Crystal; Symmetry; System; Theory; Remark; Formation energy [eV per atom]; expt.
Hf2Cu2GeSiBiSb; I2_12_12_1; -; r2SCAN meta-GGA; -; -0.22; -
HgCd5S5Se; Pm; -; PET-OMAD-S (machine-learned potential); -; -0.55; -
intermetallic SnAu; Pm-3m; -; GGA-PBEsol; -; -0.05; SnAu (hexagonal, P63/mmc): formation enthalpy = -30.5 kJ/mol, or -0.158 eV/atom (298 K)
Li3YAs2; P-3m1; -; HSE06 hybrid DFT; -; -1.16; -
CdTl2GeSe4; I-42m; -; r2SCAN+rVV10; -; -0.52; -
Cr4La2Si3GeC2; I4mm; -; MACE-MPA-0 (machine-learned potential); -; -0.44; -
InSb3SeSTe4; Pm; -; rev-vdW-DF2; -; -0.20; -
Ru2RhAl3; P-3m1; -; GGA-PBEsol; -; -0.81; -
intermetallic PdCu5Zn6; Cmmm; -; HSE06 hybrid DFT; doubtful: it includes the strain energy of another functional's geometry; -0.20; -
Cu4FeSe3S; Cm; -; r2SCAN meta-GGA; -; -0.31; -
Y3ScRh4Te4; P-43m; -; GGA-PBEsol; -; -1.11; -
niobium selenide (Nb2Se3); P3m1; -; r2SCAN+D3(BJ); -; -0.95; -
vanadium molybdenum arsenide (VMoAs4); Cm; -; DFT-LDA; doubtful: it includes the strain energy of another functional's geometry; -0.38; -
hafnium tantalum selenide (Hf2TaSe6); R-3; free-standing 2D crystal, 1-layer slab; PET-OMAD-S (machine-learned potential); doubtful: it includes the strain energy of another functional's geometry; -1.10; -
intermetallic CoAu8; I4/mmm; -; r2SCAN+rVV10; "not the ground state; doubtful: the run may have ended in a false, metastable or unconverged electronic or spin state"; 0.08; -
intermetallic Cs4KCuBi2; R-3m; -; PET-OMat-S (machine-learned potential); -; -0.26; -